{"compound": "an interstitial O2 molecule in amorphous In-Ga-Zn oxide (In:Ga:Zn = 5:1:6)", "system": "at a site beside a void where it rests at charge 0 as a triplet O2 molecule, with O bonded to no metal, and O bonded to Zn at 2.32 Å, Fermi level at the conduction band minimum, against O2 gas", "method": "DD-PBE0", "remark": "a learned potential made the glass; not checked against measurements, and a related check on crystals missed; without dispersion; one site in one model", "formation energy (charge -1) [eV]": 0.23}
{"compound": "amorphous 2:1:3 indium-gallium-zinc oxide", "system": "14 O atoms (those within 4 Å of the defect) at an O vacancy (charge 0; the missing O was bonded to 2 In and 1 Zn; nearest metals In at 1.7 Å, In at 2.2 Å, Zn at 2.4 Å, In at 3.0 Å and In at 3.1 Å)", "method": "DFT (r2SCAN)", "remark": "not checked against measurements; a learned potential made the glass", "mean initial-state O 1s binding-energy shift (relative to the same atoms without the defect) [eV]": 0.06}
{"compound": "AlN(101̄0) fully covered with Al-OH and N-H groups (one OH per top Al, one H per top N)", "system": "Br atom (no bond to the surface; accepting 2 H bonds from N, accepting 2 H bonds from O) of reacted HBr (split into Br (with no bond to the surface) and H (on O)), coverage 1.08 per nm²", "method": "r²SCAN on r²SCAN+rVV10 geometries", "remark": "the surface is metastable, as it has a lower form; other products may be lower", "Bader charge of Br (ground state) [e]": -0.71, "Bader charge of Br (with the core hole, counting its charge) [e]": 0.07, "adsorbate's gain of Bader electrons with the core hole (which overstates the charge transfer)": 0.21}
{"compound": "monoclinic hafnium oxide", "space_group": "P2₁/c", "system": "pair made of Mg at the Hf position and Ti at the Hf position (Mg_Hf–Ti_Hf), charge -1, spin 1/2, about C1 symmetry, nucleus: Ti with 7 O at 1.78 to 2.40 Å, part of the defect, 4.2 Å from the atom with the most spin", "method": "hybrid DFT (HSE06)", "remark": "not checked against measurements; this charge is never the stable one", "quadrupole coupling eQVzz/h of ⁴⁷Ti [MHz]": -20.8, "field-gradient asymmetry η": 0.84}